Computed values

Ag2 Cu1 Fe1 O8 P2 in P-4 was studied in PBEsol+SOC, where its magnetic moment equals 0.32 μB/atom.
Bi1 Mg2 O6 P1 in Cmcm was studied in HSE06, where its calculated band gap equals 5.11 eV.
Within PBEsol, Al5 Co1 Ni1 Ru3 in P4mm (at 4 GPa) is found to have a density of states within about 0.2 eV of the Fermi level of 0.555 states/eV per atom.
Within rVV10, H2 I4 La1 Y1 in C2/m (remark: doubtful: the result may have an error that comes from the set-up or the analysis) is found to have a hole mass (harmonic mean over directions) of 2.728 m_e.